Formula	Space group	Case	Theory	Remark	Result
dissociation of adsorbed Al(N(CH₃)₂)(cyclopentadienyl) into adsorbed Al(N(CH₃)₂) and adsorbed cyclopentadienyl on the Al-terminated (100) surface of NiAl	-	-	harmonic transition-state theory on rev-vdW-DF2	this method missed its lab check on barriers; an adsorbate's ring lies on the surface, and has nearly left its metal; the saddle is mainly another motion than the bond's breaking	log10 of the forward rate constant in s⁻¹ at 200 °C 2.7; log10 of the forward rate constant in s⁻¹ at 300 °C 4.7; log10 of the forward rate constant in s⁻¹ at 400 °C 6.1
clean iridium (111) surface	-	ordered monolayer of the phosphonic acid C12H27O3P (R-PO(OH)2 → RPO3* + H2, R = dodecyl), Γ = 5.24 molecules nm⁻², 1/cell	rev-vdW-DF2	not checked against measurements	substrate work function before coating 5.79 eV
NiSi₂	Fm3̄m	dissolved V, chemical potentials bounded by the elemental phases or spontaneous vacancy formation, competing compounds not considered	optB86b-vdW on r2SCAN geometries	not checked against measurements; this route is in doubt	equilibrium Ea for interstitial diffusion from the ground-state site, Ni-rich 5.24 eV; equilibrium Ea for interstitial diffusion from the ground-state site, Si-rich 5.24 eV
bare Ge(100), with buckled dimers (p(2×2))	-	reaction MgCp2 → Mg(C5H5)* + C5H5* (dissociative adsorption), 1.28 nm² surface cell	r2SCAN+rVV10	-	ZPE contribution to the barrier height from an intermediate -0.04 eV; change in the transition-state energy on including ZPE, versus separated reactants -0.03 eV; change in zero-point energy on adsorption, before reaction 0.02 eV; ΔZPE of reaction (separated reactants → product) -0.02 eV